DFT-HSE06 run on PbLaO₂Br in Cmcm finished: E_form = -2.31 eV atom⁻¹
DFT-r2SCAN run on cubic Laves phase lanthanum dialuminide in Fd3̄m finished: E_form = -0.54 eV atom⁻¹ [expt.: formation enthalpy = -0.52 eV/atom (298 K)]
DFT-r2SCAN run on LiYS₂ in I4₁/amd finished: electronic contribution to the dielectric constant from r2SCAN = 5.44
DFT-HSE06 run on Ca₂Mn₄As₃P in C2/m finished: theoretical bandgap energy = 0.87 eV